Calculated properties

in-plane migration of the substitutional Co plus Rh-site vacancy pair along the Σ3 (111)[1-10] symmetric tilt boundary of RhAl with the CsCl structure by RPBE (remark: not checked against measurements) => E_segr vs the same defect in bulk RhAl (<0 = bound) -0.16 eV